compound; system; theory; remark; IR intensity gain per cell, expressed as a single line of equal peak height [km/mol]
α-cristobalite SiO₂(101) with a single-silanol density of 4.9 nm⁻²; gain peak (mostly the O-H stretch of OH bonded to Hf and Si) in the infrared difference spectrum (after less before, reacting groups only, field normal to the surface, 20 cm-1 line width) of the step Hf-O-H* + ZnEt2 → Hf-O-ZnEt* + C2H6 (earlier: HfCl4 binds at O-H and loses Cl as HCl, then H2O replaces the grafted group's Cl with OH, releasing HCl (three times)), cell area 1.6 nm²; r2SCAN+rVV10; "not checked against measurements; the product may have lower forms"; 12